First-principles data

formula & space group & case & functional & remark & energy of substitution [eV] \\
\hline
Ti$_{5}$Pt$_{3}$ & P$\bar{4}$m2, tetragonal & cobalt incorporated on the platinum sublattice (12-fold site), 1 in 12 & r2SCAN & - & 1.99 \\
scandium orthoaluminate perovskite & Pnma, orthorhombic & tantalum incorporated on the aluminum sublattice, 1 in 8 & optB88-vdW & doubtful: it includes the strain energy of another functional's geometry & 4.11 \\
MgCd6ZnSe8 & P-42m & Te substituting for Se (next to 3 Cd and 1 Mg), 1 in 16 & LDA & doubtful: it includes the strain energy of another functional's geometry & 0.54 \\
TiAl3-type Pd$_{3}$In & I4/mmm, tetragonal & tungsten incorporated on the palladium sublattice (site 2 of 2), 1 in 24 & r2SCAN & - & 2.30 \\
ecandrewsite (zinc metatitanate) & - & cobalt incorporated on the zinc sublattice, 1 in 8 & PBEsol & - & 1.76 \\
CdS (cadmium(II) sulfide) & R3m, rhombohedral & phosphorus incorporated on the sulfur sublattice (site 3 of 3), 1 in 12 & r²SCAN+D3(BJ)-ATM & - & 2.69 \\
Sr$_{2}$AgGa$_{3}$ & Fmmm, orthorhombic & aluminum incorporated on the gallium sublattice (site 1 of 2), 1 in 18 & r2SCAN & - & 0.45 \\
Sc3FeSi3 & C2/m & Hf substituting for Sc (10-fold site), 1 in 18 & PBEsol & - & -0.09 \\
Sr$_{2}$CuO$_{3}$ (distrontium copper trioxide) & Immm, orthorhombic & gadolinium incorporated on the strontium sublattice, 1 in 10 & HSE06 & doubtful: it includes the strain energy of another functional's geometry & -3.11 \\
Y2Pd4ZnSi3 & P-4m2 & Ag substituting for Zn, 1 in 4 & PET-OMAD-S (machine-learned potential) & - & 0.94 \\
ScAu$_{3}$O$_{6}$ & P$\bar{1}$, triclinic & platinum incorporated on the gold sublattice (site 1 of 3), 1 in 9 & r²SCAN+rVV10 & - & -0.54 \\
ordered Ge$_{0.5}$Si$_{2}$Sn$_{0.5}$C$_{2}$ & Cm, monoclinic & aluminum incorporated on the germanium sublattice, 1 in 5 & HSE06 & - & 0.09 \\
RuSi$_{4}$P$_{4}$ & P1, triclinic & tin incorporated on the silicon sublattice (site 2 of 4), 1 in 16 & PET-OMat-S+D3(BJ) (machine-learned potential) & - & 0.91 \\
ZrGeO$_{4}$ (zirconium orthogermanate) & C2/c, monoclinic & ruthenium incorporated on the zirconium sublattice, 1 in 4 & PBEsol & doubtful: it relaxed to a cell whose proportions differ from the given one's by over 8% & 10.21 \\
Zr$_{2}$FeAl$_{3}$ & R$\bar{3}$m, rhombohedral & tantalum incorporated on the zirconium sublattice, 1 in 8 & BEEF-vdW & doubtful: it includes the strain energy of another functional's geometry & 0.62 \\
Mg$_{3}$WN$_{4}$ & Pmn2$_{1}$, orthorhombic & tantalum incorporated on the tungsten sublattice, 1 in 4 & LAK & doubtful: it includes the strain energy of another functional's geometry & 0.88 \\